Rb2ZrCl2I4 (C2/m), +1% equibiaxial strain in (001)
functional: DD-r²SCANH+SOC
computed electronic band gap: 4.07 eV

BeZnTe2 (Cm)
functional: B1WC
computed electronic band gap: 2.83 eV